Q: What does DFT (PBEsol) give for the point defect Mn(Ni) (site 1 of 2) in FePdNi6 (#187) (1-in-18 replacement)?
A: The density of states N(E) averaged over approximately E_F ± 0.4 eV is 1.179 states/eV per atom, the spin polarization ratio near the Fermi energy is -52.66 %, the cell spin magnetic moment is 23.52 Bohr magnetons and the maximum spin magnetic moment on a single atom is 3.105 Bohr magnetons.

Q: What does HSE06 hybrid DFT give for the point defect Al(B) (7-fold site) in FeB4 (#194) (1-in-32 replacement)?
A: The density of states N(E) averaged over approximately E_F ± 0.4 eV is 0.090 states/eV per atom and the spin polarization ratio near the Fermi energy is 10.49 %.

Task: estimate the r2SCAN meta-GGA result for Mg substituting for Mn in MnCo2Ge (Fm-3m) (1 in 8).
Answer: density of states N(E) averaged over approximately E_F ± 0.4 eV 0.413 states/eV per atom, spin polarization ratio near the Fermi energy 46.96 %, cell spin magnetic moment 35.43 Bohr magnetons and maximum spin magnetic moment on a single atom 3.275 Bohr magnetons

Q: What does HISS give for a neutral Ca vacancy (13-fold site) in Ca6ZnAl (C2/m) (32-atom cell)?
A: The density of states N(E) averaged over approximately E_F ± 0.4 eV is 0.639 states/eV per atom.

Task: estimate the HSE06 hybrid DFT result for the point defect Sn(Ga) in Nb4GaC2P (#187) (1-in-4 replacement).
Answer: density of states N(E) averaged over approximately E_F ± 0.4 eV 0.323 states/eV per atom

Q: What does optB88-vdW give for P substituting for N in Hf3ZrN (Pm-3m) (1 in 8)?
A: The density of states N(E) averaged over approximately E_F ± 0.4 eV is 0.817 states/eV per atom.

Q: What does DFT-LDA give for Mg8Ag6AlGa (I4/mmm)?
A: The density of states N(E) averaged over approximately E_F ± 0.4 eV is 0.305 states/eV per atom.

Q: What does r2SCAN meta-GGA give for the point defect C(Al)^0 (15-fold site) in Ta3CrAl2C2 (#156) (supercell size: 32 atoms)?
A: The density of states N(E) averaged over approximately E_F ± 0.4 eV is 0.448 states/eV per atom.

Task: estimate the MS1 result for the point defect S(N) (next to 2 Hf, 2 Ti and 2 Zr) in HfZr2TiN2 (#38) (1-in-8 replacement).
Answer: density of states N(E) averaged over approximately E_F ± 0.4 eV 0.467 states/eV per atom

Q: What does r2SCAN+D3(BJ) give for the point defect Zr(Hf) (site 2 of 4) in Hf9TiIn2 (#123) (1-in-18 replacement)?
A: The density of states N(E) averaged over approximately E_F ± 0.4 eV is 0.979 states/eV per atom.

Task: estimate the rev-vdW-DF2 result for the point defect Mn(Ni) in VRuNiGa (#119) (1-in-8 replacement).
Answer: density of states N(E) averaged over approximately E_F ± 0.4 eV 0.782 states/eV per atom

Task: estimate the DFT-LDA result for Sr2Au3Ga (#25).
Answer: density of states N(E) averaged over approximately E_F ± 0.4 eV 0.508 states/eV per atom